DFT results

PET-MAD-S 1.6 (machine-learned potential) gives Ge2Si7C (Cm) a cell volume per atom of 18.8 Å3/atom.